Relaxed structures from a DFT study of the reaction SiH2CH3* → SiH2* + CH3* (decomposition of an adsorbed fragment; the group's CH3 moves to a surface Si atom that is two bonds from its site, and its Si atom bonds to a surface Si atom that is bonded to its site) at two neighbouring rebonded atoms at a step's foot (Si-SiH2CH3 and Si-H) on otherwise clean Si(001)-2×1 with rebonded SB steps

They can include metastable forms and reference structures, such as a clean host or a free molecule. Learned potentials proposed many of the starting structures, and made any amorphous part.

A slab (CH70Si205, net moment 2 μB), relaxed in r2SCAN+rVV10 with the first 128 atoms held:
276
Lattice="15.3748 0 0 0 30.7495 0 0 0 25" pbc="T T F"
H 1.922 0.789 6
H 5.766 0.789 6
H 9.609 0.789 6
H 13.453 0.789 6
H 1.922 3.055 6
H 5.766 3.055 6
H 9.609 3.055 6
H 13.453 3.055 6
H 1.922 4.633 6
H 5.766 4.633 6
H 9.609 4.633 6
H 13.453 4.633 6
H 1.922 6.899 6
H 5.766 6.899 6
H 9.609 6.899 6
H 13.453 6.899 6
H 1.922 8.476 6
H 5.766 8.476 6
H 9.609 8.476 6
H 13.453 8.476 6
H 1.922 10.742 6
H 5.766 10.742 6
H 9.609 10.742 6
H 13.453 10.742 6
H 1.922 12.32 6
H 5.766 12.32 6
H 9.609 12.32 6
H 13.453 12.32 6
H 1.922 14.586 6
H 5.766 14.586 6
H 9.609 14.586 6
H 13.453 14.586 6
H 1.922 16.164 6
H 5.766 16.164 6
H 9.609 16.164 6
H 13.453 16.164 6
H 1.922 18.43 6
H 5.766 18.43 6
H 9.609 18.43 6
H 13.453 18.43 6
H 1.922 20.007 6
H 5.766 20.007 6
H 9.609 20.007 6
H 13.453 20.007 6
H 1.922 22.273 6
H 5.766 22.273 6
H 9.609 22.273 6
H 13.453 22.273 6
H 1.922 23.851 6
H 5.766 23.851 6
H 9.609 23.851 6
H 13.453 23.851 6
H 1.922 26.117 6
H 5.766 26.117 6
H 9.609 26.117 6
H 13.453 26.117 6
H 1.922 27.695 6
H 5.766 27.695 6
H 9.609 27.695 6
H 13.453 27.695 6
H 1.922 29.961 6
H 5.766 29.961 6
H 9.609 29.961 6
H 13.453 29.961 6
Si 1.922 1.922 6.968
Si 5.766 1.922 6.968
Si 9.609 1.922 6.968
Si 13.453 1.922 6.968
Si 1.922 5.766 6.968
Si 5.766 5.766 6.968
Si 9.609 5.766 6.968
Si 13.453 5.766 6.968
Si 1.922 9.609 6.968
Si 5.766 9.609 6.968
Si 9.609 9.609 6.968
Si 13.453 9.609 6.968
Si 1.922 13.453 6.968
Si 5.766 13.453 6.968
Si 9.609 13.453 6.968
Si 13.453 13.453 6.968
Si 1.922 17.297 6.968
Si 5.766 17.297 6.968
Si 9.609 17.297 6.968
Si 13.453 17.297 6.968
Si 1.922 21.14 6.968
Si 5.766 21.14 6.968
Si 9.609 21.14 6.968
Si 13.453 21.14 6.968
Si 1.922 24.984 6.968
Si 5.766 24.984 6.968
Si 9.609 24.984 6.968
Si 13.453 24.984 6.968
Si 1.922 28.828 6.968
Si 5.766 28.828 6.968
Si 9.609 28.828 6.968
Si 13.453 28.828 6.968
Si 0 1.922 8.327
Si 3.844 1.922 8.327
Si 7.687 1.922 8.327
Si 11.531 1.922 8.327
Si 0 5.766 8.327
Si 3.844 5.766 8.327
Si 7.687 5.766 8.327
Si 11.531 5.766 8.327
Si 0 9.609 8.327
Si 3.844 9.609 8.327
Si 7.687 9.609 8.327
Si 11.531 9.609 8.327
Si 0 13.453 8.327
Si 3.844 13.453 8.327
Si 7.687 13.453 8.327
Si 11.531 13.453 8.327
Si 0 17.297 8.327
Si 3.844 17.297 8.327
Si 7.687 17.297 8.327
Si 11.531 17.297 8.327
Si 0 21.14 8.327
Si 3.844 21.14 8.327
Si 7.687 21.14 8.327
Si 11.531 21.14 8.327
Si 0 24.984 8.327
Si 3.844 24.984 8.327
Si 7.687 24.984 8.327
Si 11.531 24.984 8.327
Si 0 28.828 8.327
Si 3.844 28.828 8.327
Si 7.687 28.828 8.327
Si 11.531 28.828 8.327
Si 3.851 3.838 9.63
Si 7.687 3.848 9.614
Si 11.529 3.837 9.629
Si 0.001 3.854 9.615
Si 0.003 11.513 9.642
Si 3.831 11.531 9.587
Si 7.71 11.533 9.591
Si 11.539 11.512 9.635
Si 3.829 26.907 9.618
Si 7.637 26.922 9.618
Si 11.516 26.906 9.618
Si 15.325 26.922 9.618
Si 3.859 15.379 9.671
Si 7.668 15.378 9.67
Si 11.547 15.374 9.68
Si 15.354 15.373 9.681
Si 3.873 19.217 9.713
Si 7.657 19.219 9.716
Si 11.56 19.216 9.713
Si 15.344 19.218 9.717
Si 3.884 23.063 9.668
Si 7.682 23.06 9.674
Si 11.572 23.062 9.668
Si 15.368 23.06 9.674
Si 0.008 7.719 9.801
Si 3.824 7.7 9.78
Si 7.7 7.704 9.767
Si 11.53 7.714 9.805
Si 0.003 30.733 9.791
Si 3.847 30.721 9.783
Si 7.69 30.732 9.792
Si 11.532 30.721 9.784
Si 5.769 11.653 10.822
Si 1.92 3.839 10.941
Si 5.78 3.817 10.948
Si 9.598 3.802 10.939
Si 13.458 3.841 10.945
Si 1.947 11.433 10.93
Si 9.599 11.424 10.922
Si 1.887 26.93 10.885
Si 9.573 26.928 10.886
Si 13.457 11.551 10.965
Si 1.924 15.343 10.975
Si 9.6 15.337 10.976
Si 1.923 19.205 11.015
Si 9.611 19.207 11.016
Si 1.944 23.067 10.957
Si 9.633 23.067 10.958
Si 5.725 26.863 10.972
Si 13.413 26.86 10.97
Si 5.764 15.446 11.065
Si 13.448 15.403 11.092
Si 5.785 23.027 11.078
Si 13.472 23.021 11.08
Si 5.766 7.747 11.156
Si 9.594 7.745 11.247
Si 13.462 7.746 11.245
Si 5.763 19.231 11.185
Si 13.448 19.218 11.186
Si 1.93 30.688 11.224
Si 5.761 30.682 11.224
Si 9.619 30.691 11.226
Si 13.452 30.676 11.223
Si 1.928 7.737 11.271
Si 9.6 13.344 12.192
Si 1.936 13.354 12.196
Si 1.913 25.034 12.205
Si 9.602 25.033 12.206
Si 5.766 9.89 12.264
Si 5.772 13.473 12.295
Si 1.926 17.25 12.325
Si 9.603 17.248 12.324
Si 1.939 21.165 12.304
Si 9.627 21.164 12.307
Si 5.71 1.996 12.445
Si 9.671 1.997 12.449
Si 5.817 5.701 12.421
Si 9.561 5.665 12.415
Si 13.443 13.433 12.364
Si 5.789 24.98 12.357
Si 13.476 24.978 12.358
Si 2.018 1.996 12.452
Si 13.365 1.989 12.45
Si 1.804 5.665 12.472
Si 13.575 5.678 12.473
Si 1.839 28.63 12.539
Si 9.525 28.632 12.534
Si 1.988 9.785 12.641
Si 9.526 9.781 12.625
Si 13.459 9.826 12.551
Si 5.775 17.278 12.566
Si 13.457 17.258 12.57
Si 5.754 21.188 12.562
Si 13.441 21.178 12.566
Si 5.869 28.622 12.552
Si 13.556 28.617 12.554
Si 0.002 2.892 13.197
Si 11.564 4.746 13.178
Si 3.823 4.752 13.178
Si 3.849 27.726 13.345
Si 11.532 27.726 13.342
Si 7.687 2.606 13.538
Si 3.834 13.05 13.548
Si 11.475 13.001 13.593
Si 0.056 13.062 13.581
Si 7.711 13.077 13.558
Si 3.8 25.274 13.573
Si 11.488 25.278 13.574
Si 0.037 25.475 13.613
Si 7.725 25.479 13.614
Si 7.689 4.99 13.691
Si 0.023 10.597 13.723
Si 4.03 10.576 13.743
Si 7.496 10.597 13.743
Si 3.86 2.536 13.849
Si 11.5 10.521 13.754
Si 7.792 17.133 13.839
Si 0.111 17.159 13.834
Si 3.753 17.169 13.821
Si 11.428 17.184 13.825
Si 0.107 21.272 13.791
Si 7.792 21.277 13.789
Si 3.731 21.373 13.827
Si 11.419 21.384 13.833
Si 11.526 2.53 13.85
Si 0.002 5.117 13.929
Si 0.028 27.976 13.988
Si 7.715 27.979 13.983
Si 0.951 23.459 14.422
Si 8.642 23.465 14.419
Si 10.597 15.021 14.512
Si 0.79 15.027 14.747
Si 3.085 15.027 14.7
Si 3.067 19.263 14.743
Si 10.723 19.277 14.719
Si 0.797 19.228 14.814
Si 8.461 19.221 14.798
Si 8.352 15.017 14.871
Si 3.179 23.425 15.044
Si 10.87 23.434 15.053
H 5.76 8.393 15.23
H 11.536 10.068 15.175
Si 5.766 9.887 15.27
C 7.715 5.666 15.447
H 7.769 6.757 15.44
H 8.583 5.278 15.984
H 6.814 5.367 15.986
H 5.765 10.305 16.703

A slab (CH70Si205), relaxed in r2SCAN+rVV10 with the first 128 atoms held:
276
Lattice="15.3748 0 0 0 30.7495 0 0 0 25" pbc="T T F"
H 1.922 0.789 6
H 5.766 0.789 6
H 9.609 0.789 6
H 13.453 0.789 6
H 1.922 3.055 6
H 5.766 3.055 6
H 9.609 3.055 6
H 13.453 3.055 6
H 1.922 4.633 6
H 5.766 4.633 6
H 9.609 4.633 6
H 13.453 4.633 6
H 1.922 6.899 6
H 5.766 6.899 6
H 9.609 6.899 6
H 13.453 6.899 6
H 1.922 8.476 6
H 5.766 8.476 6
H 9.609 8.476 6
H 13.453 8.476 6
H 1.922 10.742 6
H 5.766 10.742 6
H 9.609 10.742 6
H 13.453 10.742 6
H 1.922 12.32 6
H 5.766 12.32 6
H 9.609 12.32 6
H 13.453 12.32 6
H 1.922 14.586 6
H 5.766 14.586 6
H 9.609 14.586 6
H 13.453 14.586 6
H 1.922 16.164 6
H 5.766 16.164 6
H 9.609 16.164 6
H 13.453 16.164 6
H 1.922 18.43 6
H 5.766 18.43 6
H 9.609 18.43 6
H 13.453 18.43 6
H 1.922 20.007 6
H 5.766 20.007 6
H 9.609 20.007 6
H 13.453 20.007 6
H 1.922 22.273 6
H 5.766 22.273 6
H 9.609 22.273 6
H 13.453 22.273 6
H 1.922 23.851 6
H 5.766 23.851 6
H 9.609 23.851 6
H 13.453 23.851 6
H 1.922 26.117 6
H 5.766 26.117 6
H 9.609 26.117 6
H 13.453 26.117 6
H 1.922 27.695 6
H 5.766 27.695 6
H 9.609 27.695 6
H 13.453 27.695 6
H 1.922 29.961 6
H 5.766 29.961 6
H 9.609 29.961 6
H 13.453 29.961 6
Si 1.922 1.922 6.968
Si 5.766 1.922 6.968
Si 9.609 1.922 6.968
Si 13.453 1.922 6.968
Si 1.922 5.766 6.968
Si 5.766 5.766 6.968
Si 9.609 5.766 6.968
Si 13.453 5.766 6.968
Si 1.922 9.609 6.968
Si 5.766 9.609 6.968
Si 9.609 9.609 6.968
Si 13.453 9.609 6.968
Si 1.922 13.453 6.968
Si 5.766 13.453 6.968
Si 9.609 13.453 6.968
Si 13.453 13.453 6.968
Si 1.922 17.297 6.968
Si 5.766 17.297 6.968
Si 9.609 17.297 6.968
Si 13.453 17.297 6.968
Si 1.922 21.14 6.968
Si 5.766 21.14 6.968
Si 9.609 21.14 6.968
Si 13.453 21.14 6.968
Si 1.922 24.984 6.968
Si 5.766 24.984 6.968
Si 9.609 24.984 6.968
Si 13.453 24.984 6.968
Si 1.922 28.828 6.968
Si 5.766 28.828 6.968
Si 9.609 28.828 6.968
Si 13.453 28.828 6.968
Si 0 1.922 8.327
Si 3.844 1.922 8.327
Si 7.687 1.922 8.327
Si 11.531 1.922 8.327
Si 0 5.766 8.327
Si 3.844 5.766 8.327
Si 7.687 5.766 8.327
Si 11.531 5.766 8.327
Si 0 9.609 8.327
Si 3.844 9.609 8.327
Si 7.687 9.609 8.327
Si 11.531 9.609 8.327
Si 0 13.453 8.327
Si 3.844 13.453 8.327
Si 7.687 13.453 8.327
Si 11.531 13.453 8.327
Si 0 17.297 8.327
Si 3.844 17.297 8.327
Si 7.687 17.297 8.327
Si 11.531 17.297 8.327
Si 0 21.14 8.327
Si 3.844 21.14 8.327
Si 7.687 21.14 8.327
Si 11.531 21.14 8.327
Si 0 24.984 8.327
Si 3.844 24.984 8.327
Si 7.687 24.984 8.327
Si 11.531 24.984 8.327
Si 0 28.828 8.327
Si 3.844 28.828 8.327
Si 7.687 28.828 8.327
Si 11.531 28.828 8.327
Si 3.85 3.838 9.631
Si 7.687 3.848 9.614
Si 11.529 3.837 9.629
Si 0.001 3.854 9.614
Si 0.003 11.513 9.643
Si 3.83 11.531 9.587
Si 7.71 11.533 9.591
Si 11.539 11.512 9.635
Si 3.829 26.906 9.618
Si 7.637 26.922 9.618
Si 11.515 26.906 9.618
Si 15.325 26.922 9.618
Si 3.859 15.379 9.671
Si 7.668 15.378 9.67
Si 11.548 15.374 9.681
Si 15.354 15.373 9.681
Si 3.873 19.217 9.713
Si 7.657 19.219 9.716
Si 11.56 19.216 9.713
Si 15.344 19.218 9.717
Si 3.884 23.063 9.668
Si 7.682 23.06 9.674
Si 11.572 23.062 9.668
Si 15.368 23.06 9.673
Si 0.008 7.719 9.799
Si 3.825 7.7 9.778
Si 7.7 7.704 9.767
Si 11.53 7.713 9.803
Si 0.003 30.734 9.792
Si 3.846 30.722 9.784
Si 7.69 30.732 9.792
Si 11.533 30.722 9.785
Si 5.769 11.652 10.822
Si 1.919 3.841 10.942
Si 5.78 3.818 10.948
Si 9.598 3.802 10.939
Si 13.458 3.842 10.944
Si 1.947 11.431 10.93
Si 9.599 11.424 10.922
Si 1.886 26.931 10.886
Si 9.572 26.928 10.887
Si 13.457 11.548 10.967
Si 1.924 15.34 10.976
Si 9.601 15.337 10.976
Si 1.923 19.205 11.015
Si 9.61 19.207 11.016
Si 1.944 23.067 10.957
Si 9.633 23.067 10.958
Si 5.726 26.862 10.972
Si 13.413 26.861 10.97
Si 5.764 15.446 11.066
Si 13.449 15.4 11.093
Si 5.785 23.027 11.079
Si 13.472 23.021 11.079
Si 5.766 7.746 11.155
Si 9.594 7.745 11.247
Si 13.461 7.746 11.242
Si 5.762 19.231 11.186
Si 13.448 19.217 11.186
Si 1.929 30.691 11.227
Si 5.761 30.683 11.225
Si 9.619 30.691 11.226
Si 13.453 30.678 11.225
Si 1.929 7.736 11.268
Si 9.603 13.344 12.193
Si 1.935 13.351 12.198
Si 1.912 25.035 12.205
Si 9.603 25.033 12.206
Si 5.767 9.889 12.263
Si 5.772 13.473 12.295
Si 1.925 17.248 12.325
Si 9.604 17.248 12.325
Si 1.939 21.164 12.304
Si 9.627 21.164 12.307
Si 5.708 1.996 12.446
Si 5.817 5.701 12.42
Si 9.561 5.665 12.414
Si 13.446 13.429 12.365
Si 5.79 24.98 12.359
Si 13.476 24.979 12.356
Si 2.014 2.001 12.455
Si 9.672 1.997 12.45
Si 13.367 1.993 12.453
Si 1.804 5.667 12.47
Si 13.575 5.68 12.469
Si 1.838 28.631 12.54
Si 9.526 28.632 12.535
Si 1.988 9.782 12.639
Si 9.528 9.781 12.625
Si 13.46 9.822 12.551
Si 5.774 17.278 12.567
Si 13.457 17.257 12.57
Si 5.754 21.188 12.564
Si 13.44 21.178 12.564
Si 5.869 28.621 12.552
Si 13.557 28.617 12.554
Si 0.001 2.905 13.201
Si 11.565 4.745 13.177
Si 3.822 4.753 13.177
Si 3.849 27.727 13.344
Si 11.533 27.726 13.343
Si 7.686 2.607 13.536
Si 3.835 13.046 13.548
Si 11.477 13.001 13.594
Si 0.058 13.051 13.585
Si 7.711 13.074 13.557
Si 3.799 25.274 13.573
Si 11.489 25.278 13.574
Si 0.036 25.477 13.613
Si 7.726 25.478 13.615
Si 7.689 4.991 13.691
Si 0.024 10.583 13.729
Si 4.03 10.572 13.742
Si 7.497 10.595 13.743
Si 11.502 10.52 13.755
Si 7.792 17.138 13.839
Si 0.11 17.155 13.835
Si 3.752 17.17 13.822
Si 11.429 17.182 13.825
Si 0.106 21.271 13.79
Si 7.794 21.277 13.79
Si 3.73 21.374 13.829
Si 11.42 21.387 13.832
Si 3.858 2.538 13.852
Si 11.526 2.531 13.854
Si 0 5.134 13.932
Si 0.027 27.978 13.99
Si 7.716 27.978 13.983
Si 0.946 23.459 14.422
Si 8.648 23.465 14.418
Si 10.604 15.021 14.521
Si 3.075 15.025 14.687
Si 3.063 19.264 14.742
Si 10.721 19.278 14.71
Si 0.782 15.022 14.751
Si 0.794 19.226 14.815
Si 8.459 19.224 14.807
Si 8.356 15.018 14.86
Si 3.174 23.426 15.044
Si 10.875 23.435 15.058
H 5.761 8.392 15.23
H 11.536 10.066 15.175
Si 5.766 9.886 15.269
C 7.715 5.667 15.447
H 7.764 6.758 15.439
H 8.585 5.282 15.982
H 6.816 5.364 15.987
H 5.766 10.304 16.702

A slab (CH70Si205), relaxed in r2SCAN+rVV10 with the first 128 atoms held:
276
Lattice="15.3748 0 0 0 30.7495 0 0 0 25" pbc="T T F"
H 1.922 0.789 6
H 5.766 0.789 6
H 9.609 0.789 6
H 13.453 0.789 6
H 1.922 3.055 6
H 5.766 3.055 6
H 9.609 3.055 6
H 13.453 3.055 6
H 1.922 4.633 6
H 5.766 4.633 6
H 9.609 4.633 6
H 13.453 4.633 6
H 1.922 6.899 6
H 5.766 6.899 6
H 9.609 6.899 6
H 13.453 6.899 6
H 1.922 8.476 6
H 5.766 8.476 6
H 9.609 8.476 6
H 13.453 8.476 6
H 1.922 10.742 6
H 5.766 10.742 6
H 9.609 10.742 6
H 13.453 10.742 6
H 1.922 12.32 6
H 5.766 12.32 6
H 9.609 12.32 6
H 13.453 12.32 6
H 1.922 14.586 6
H 5.766 14.586 6
H 9.609 14.586 6
H 13.453 14.586 6
H 1.922 16.164 6
H 5.766 16.164 6
H 9.609 16.164 6
H 13.453 16.164 6
H 1.922 18.43 6
H 5.766 18.43 6
H 9.609 18.43 6
H 13.453 18.43 6
H 1.922 20.007 6
H 5.766 20.007 6
H 9.609 20.007 6
H 13.453 20.007 6
H 1.922 22.273 6
H 5.766 22.273 6
H 9.609 22.273 6
H 13.453 22.273 6
H 1.922 23.851 6
H 5.766 23.851 6
H 9.609 23.851 6
H 13.453 23.851 6
H 1.922 26.117 6
H 5.766 26.117 6
H 9.609 26.117 6
H 13.453 26.117 6
H 1.922 27.695 6
H 5.766 27.695 6
H 9.609 27.695 6
H 13.453 27.695 6
H 1.922 29.961 6
H 5.766 29.961 6
H 9.609 29.961 6
H 13.453 29.961 6
Si 1.922 1.922 6.968
Si 5.766 1.922 6.968
Si 9.609 1.922 6.968
Si 13.453 1.922 6.968
Si 1.922 5.766 6.968
Si 5.766 5.766 6.968
Si 9.609 5.766 6.968
Si 13.453 5.766 6.968
Si 1.922 9.609 6.968
Si 5.766 9.609 6.968
Si 9.609 9.609 6.968
Si 13.453 9.609 6.968
Si 1.922 13.453 6.968
Si 5.766 13.453 6.968
Si 9.609 13.453 6.968
Si 13.453 13.453 6.968
Si 1.922 17.297 6.968
Si 5.766 17.297 6.968
Si 9.609 17.297 6.968
Si 13.453 17.297 6.968
Si 1.922 21.14 6.968
Si 5.766 21.14 6.968
Si 9.609 21.14 6.968
Si 13.453 21.14 6.968
Si 1.922 24.984 6.968
Si 5.766 24.984 6.968
Si 9.609 24.984 6.968
Si 13.453 24.984 6.968
Si 1.922 28.828 6.968
Si 5.766 28.828 6.968
Si 9.609 28.828 6.968
Si 13.453 28.828 6.968
Si 0 1.922 8.327
Si 3.844 1.922 8.327
Si 7.687 1.922 8.327
Si 11.531 1.922 8.327
Si 0 5.766 8.327
Si 3.844 5.766 8.327
Si 7.687 5.766 8.327
Si 11.531 5.766 8.327
Si 0 9.609 8.327
Si 3.844 9.609 8.327
Si 7.687 9.609 8.327
Si 11.531 9.609 8.327
Si 0 13.453 8.327
Si 3.844 13.453 8.327
Si 7.687 13.453 8.327
Si 11.531 13.453 8.327
Si 0 17.297 8.327
Si 3.844 17.297 8.327
Si 7.687 17.297 8.327
Si 11.531 17.297 8.327
Si 0 21.14 8.327
Si 3.844 21.14 8.327
Si 7.687 21.14 8.327
Si 11.531 21.14 8.327
Si 0 24.984 8.327
Si 3.844 24.984 8.327
Si 7.687 24.984 8.327
Si 11.531 24.984 8.327
Si 0 28.828 8.327
Si 3.844 28.828 8.327
Si 7.687 28.828 8.327
Si 11.531 28.828 8.327
Si 3.843 3.832 9.615
Si 11.532 3.832 9.615
Si 0.001 3.854 9.615
Si 7.688 3.851 9.614
Si 3.899 11.526 9.637
Si 7.673 11.525 9.628
Si 11.523 11.525 9.637
Si 15.354 11.525 9.62
Si 3.828 26.907 9.617
Si 7.637 26.922 9.617
Si 11.517 26.906 9.619
Si 15.326 26.923 9.618
Si 3.865 15.378 9.679
Si 7.659 15.375 9.683
Si 11.54 15.376 9.685
Si 15.353 15.374 9.681
Si 3.876 19.219 9.711
Si 7.661 19.222 9.715
Si 11.573 19.223 9.703
Si 15.355 19.222 9.712
Si 0 23.062 9.671
Si 3.886 23.065 9.665
Si 7.684 23.062 9.672
Si 11.58 23.066 9.664
Si 3.817 7.688 9.768
Si 7.681 7.704 9.774
Si 11.549 7.69 9.77
Si 15.369 7.712 9.785
Si 0.004 30.736 9.791
Si 3.847 30.723 9.784
Si 7.69 30.735 9.792
Si 11.533 30.723 9.783
Si 1.922 3.837 10.94
Si 5.765 3.828 10.936
Si 9.61 3.826 10.937
Si 13.454 3.842 10.939
Si 1.933 11.473 10.858
Si 9.582 11.473 10.928
Si 9.641 23.083 10.946
Si 1.887 26.933 10.887
Si 9.572 26.937 10.885
Si 5.809 11.553 11.022
Si 13.442 11.57 10.963
Si 1.923 15.35 10.976
Si 9.594 15.353 10.991
Si 1.93 19.209 11.016
Si 9.627 19.237 10.996
Si 1.949 23.071 10.957
Si 5.725 26.866 10.97
Si 13.415 26.869 10.971
Si 5.759 15.406 11.1
Si 13.445 15.416 11.091
Si 5.786 23.031 11.074
Si 13.481 23.033 11.075
Si 1.907 7.729 11.229
Si 5.728 7.705 11.178
Si 9.633 7.684 11.175
Si 13.455 7.75 11.234
Si 5.763 19.228 11.183
Si 13.462 19.238 11.172
Si 1.932 30.694 11.227
Si 5.764 30.681 11.227
Si 9.619 30.694 11.227
Si 13.452 30.686 11.225
Si 1.931 13.356 12.183
Si 1.918 25.038 12.206
Si 9.612 25.043 12.206
Si 9.554 13.378 12.259
Si 1.933 17.254 12.329
Si 9.613 17.295 12.305
Si 1.948 21.168 12.304
Si 9.646 21.19 12.297
Si 5.862 5.671 12.441
Si 9.504 5.662 12.446
Si 5.778 13.458 12.418
Si 13.423 13.451 12.369
Si 5.792 24.985 12.356
Si 13.483 24.987 12.356
Si 2.029 2.001 12.459
Si 5.664 1.992 12.456
Si 9.717 1.998 12.46
Si 13.351 1.999 12.454
Si 1.811 5.671 12.459
Si 13.556 5.681 12.458
Si 5.705 9.721 12.495
Si 9.613 9.699 12.47
Si 1.912 9.808 12.501
Si 13.439 9.837 12.541
Si 13.473 17.288 12.549
Si 1.844 28.635 12.54
Si 9.53 28.638 12.537
Si 5.785 17.279 12.572
Si 5.759 21.194 12.557
Si 13.454 21.195 12.557
Si 5.873 28.622 12.553
Si 13.562 28.629 12.554
Si 0.001 2.896 13.194
Si 7.688 2.899 13.19
Si 3.84 4.773 13.185
Si 11.531 4.774 13.187
Si 3.851 27.729 13.347
Si 11.542 27.738 13.342
Si 3.786 13.008 13.59
Si 11.46 13.034 13.624
Si 0.046 13.07 13.564
Si 3.804 25.278 13.574
Si 11.498 25.292 13.573
Si 0.043 25.481 13.615
Si 7.725 25.508 13.609
Si 11.475 10.519 13.725
Si 0.007 10.599 13.683
Si 7.666 9.74 13.761
Si 3.813 10.496 13.762
Si 7.736 13.487 13.755
Si 0.111 17.17 13.829
Si 3.758 17.161 13.828
Si 7.821 17.28 13.83
Si 11.453 17.252 13.797
Si 0.116 21.279 13.788
Si 7.805 21.342 13.767
Si 3.74 21.377 13.829
Si 11.437 21.427 13.819
Si 3.848 2.547 13.903
Si 11.536 2.547 13.904
Si 7.681 5.136 13.895
Si 15.37 5.125 13.907
Si 0.032 27.983 13.988
Si 7.72 27.995 13.991
Si 0.959 23.465 14.421
Si 8.661 23.51 14.411
Si 10.563 15.111 14.489
Si 3.042 15.018 14.692
Si 3.064 19.262 14.73
Si 10.743 19.332 14.72
Si 0.753 15.034 14.753
Si 0.795 19.235 14.818
Si 8.472 19.332 14.825
Si 3.186 23.429 15.047
H 11.474 10.042 15.138
Si 7.738 11.598 15.148
Si 8.355 15.337 15.089
Si 10.89 23.461 15.066
H 3.731 8.749 15.515
C 3.759 9.841 15.525
H 2.866 10.203 16.037
H 8.98 11.599 15.972
H 4.637 10.158 16.091
H 6.57 11.667 16.071
